Calculated properties

crystal & space group & theory & density of states within about 0.2 eV of the Fermi energy [states/eV per atom] \\
\hline
ScZrTi$_{2}$As$_{2}$ & No. 107 & WC & 0.762 \\
Al$_{5}$N$_{4}$P & No. 44 & optB88-vdW & 0.049 \\